First-principles data

Compound	Space group	System	Theory	Remark	Result
an isolated pair of neutral C and Pd atoms	-	lowest electronic state found, the interaction energy over the bare nuclei's repulsion	scalar-relativistic r²SCAN	not checked against measurements	φ(r = 0.45 Å) 0.0872; φ(r = 0.5 Å) 0.0723; φ(r = 0.6 Å) 0.0492; φ(r = 0.7 Å) 0.0316; φ(r = 0.8 Å) 0.0198; φ(r = 0.9 Å) 0.0122
regular network O atom close to the interface of amorphous Al2O3 on amorphous InGaZnO4	-	2.0 Å into the amorphous Al2O3 from interface 1, total charge +1, reaction: O-H → H on another O, sought towards the channel's middle	r²SCAN + harmonic transition-state theory	one path at one site in one model; only H's modes are counted; no tunnelling; not checked against measurements	KIE (kH/kD) of the reverse reaction at 125 °C 3.7; KIE (kH/kD) of the reverse reaction at 400 °C 2.3
GaN (gallium nitride)	-	S substitutional on N (S_N), q = +1, n_def = 1 × 10²⁰ cm⁻³, no scattering by free carriers	HSE06 (partly with r²SCAN force constants) + T-matrix and Boltzmann transport	the same calculation in r2SCAN missed its lab check on dopants that give free carriers; the defect's scattering is probably a little low	⟨τph-def⁻¹⟩ at 1 THz 0.019 ns⁻¹; ⟨τph-def⁻¹⟩ at 1.5 THz 0.12 ns⁻¹; ⟨τph-def⁻¹⟩ at 2 THz 0.48 ns⁻¹; ⟨τph-def⁻¹⟩ at 3 THz 6.4 ns⁻¹; ⟨τph-def⁻¹⟩ at 4 THz 79 ns⁻¹; ⟨τph-def⁻¹⟩ at 6 THz 42 ns⁻¹
Cl-transfer step from adsorbed BCl2 to the Mo(111) surface, BCl2* → BCl* + Cl*	-	-	harmonic transition-state theory on rev-vdW-DF2	this method missed its lab check on barriers	log10 of the rate constant of the forward reaction in s⁻¹ at 200 °C 12.0; log10 of the rate constant of the forward reaction in s⁻¹ at 300 °C 12.1; log10 of the rate constant of the forward reaction in s⁻¹ at 400 °C 12.2; log10 of the site-normalized backward rate constant in s⁻¹ at unit coverages, 300 °C -0.3
F-transfer step from adsorbed IrF2 to the Ir(211) surface, IrF2* → IrF* + F*	-	-	r²SCAN+rVV10//rev-vdW-DF2	this method puts whole depositions too far uphill	reaction energy for separately adsorbed reactants and products -0.77 eV
Si (silicon)	-	Sn on a lattice site (Sn_Si), atoms exchanged with reservoirs of the pure elements	rev-vdW-DF2 with HSE06 band edges	not checked against measurements	energy of defect formation with the Fermi level at the gap centre 0.70 eV; stable charge state q at midgap EF 0.00 e
diamond-cubic Ge	Fd-3m	Si on Ge's site next to interstitial O, at the measured lattice, charge 0, atom: Si with 1 O at 1.61 Å and 3 Ge at 2.37 to 2.39 Å, part of the defect	PBEsol ΔSCF on r²SCAN geometries	such values missed their lab check; one k-point can split like atoms by about 0.3 eV; the frozen core may make Si's shifts 10 to 20% too large	Si 2p core-level binding energy shift relative to substitutional Si on the Ge site in charge state 0 0.32 eV
TiN(100) (clean surface)	-	reaction Ru(chd)(CO)3 → RuC9H8O3* (in which its C bonds to the surface's N; Ru(chd)(CO)3 = tricarbonyl(1,3-cyclohexadiene)ruthenium), 1.16 nm² surface unit cell	r²SCAN+rVV10	this method missed its lab check on barriers; a structure isn't fully relaxed	activation barrier from the adsorbed state 0.96 eV; ETS − E(separated reactants) -0.65 eV
gaseous ZnMeI⁺	-	doublet, cation of: iodo(methyl)zinc	ωB97X-D3(BJ)	-	zero-point vibrational energy 0.990 eV; lowest harmonic frequency 76 cm⁻¹; highest harmonic frequency 3192 cm⁻¹
an interstitial O2 molecule in amorphous In-Zn oxide (In:Zn = 5:1)	-	at a site beside a void where it rests at charge 0 as a triplet O2 molecule, with O bonded to In at 2.37 Å, In at 2.44 Å, and O bonded to no metal, Fermi level at the conduction band minimum, against O2 gas	HSE06	a learned potential made the glass; not checked against measurements, and a related check on crystals missed; without dispersion; one site in one model	formation energy of the defect in the 0 charge state 1.18 eV; formation energy of the defect in the -2 charge state 1.12 eV
gas-phase reaction [HfBr4]2 → 2 HfBr4	-	-	ωB97M-V//PBE0-D3(BJ)	not checked against measurements	ΔH_diss at 298 K 28.4 kJ mol⁻¹; Gibbs free energy change of the reaction at 298 K and 1 bar -17 kJ mol⁻¹; Gibbs free energy change of the reaction at 500 K and 1 bar -50 kJ mol⁻¹; Gibbs free energy change of the reaction at 700 K and 1 bar -84 kJ mol⁻¹
a-SiO2 with an OH site density of 4.1 sites/nm²	-	reaction O-H* + MoO2Cl2 → O-MoO2Cl* + HCl at a full inhibitor layer of benzotriazole (bound by benzotriazole + OH* → C6H4N3* + H2O; 2.1 per nm²), less one molecule per cell,, 10 Pa gas pressure, 1.45 nm² cell	transition-state theory on optB88-vdW//r²SCAN+rVV10	not checked against measurements; one patch of a glass that a learned potential made; the reference layer relaxed to a lower form; the slab has a lower form; with estimated vibrations	activation energy of the reaction from the adsorbed state, from the local Arrhenius slope at 400 °C 0.98 eV; log10 of the first-order rate constant for reaction of the adsorbed species, in s⁻¹, at 400 °C 5.9; log10 kr (reverse reaction, kr in s⁻¹) at 400 °C 10.1; Arrhenius desorption energy E_des of the gaseous product, T = 400 °C 0.38 eV; 400 °C desorption rate constant of the gaseous product, as log10(k/s⁻¹) 12.4; log10 γ (γ = reaction probability per collision) at 400 °C -5.6
gas-phase reaction Ir(iPr-amd)(CO)2 → Ir(CO)2 + iPr-amd	-	iPr-amd: N,N'-diisopropylacetamidinato	ωB97M(2)//PBE0-D3(BJ)	not checked against measurements; spin-orbit coupling is treated only roughly	ΔH_diss(298 K) of the bond 458.1 kJ mol⁻¹
β-silicon nitride	-	N antisite on the Si site (N_Si), in the q = -1 charge state	r²SCAN	such values missed their lab check; the frozen core may make Si's shifts 10 to 20% too large	Si 2p binding energy shift relative to defect-free bulk in the initial-state approximation (single atom 3.5 Å from the defect centre) -1.48 eV
AlN (aluminum nitride)	-	Al vacancy defect (v_Al), spin-1/2 center with charge -2, near-Cs symmetry	HSE06	-	combined contribution of all aluminum atoms to the net spin magnetisation 0.01 electrons; combined contribution of all nitrogen atoms to the net spin magnetisation 0.99 electrons
isolated slab with 4 metal-atom layers built from bulk P21/c Hf0.5Zr0.5O2 in the (-101) orientation	-	interleaved Hf and Zr atomic planes, adsorbate-free	r²SCAN on r²SCAN+rVV10 geometries	not checked against measurements; the film left that phase as it relaxed, and what it became depends on the search	slab energy in excess of the bulk crystal divided by the total area of both surfaces 1.436 J/m^2; E − E(bulk monoclinic P21/c) 784.8 meV per cation; abs. face-to-face vacuum-level offset 0.00 eV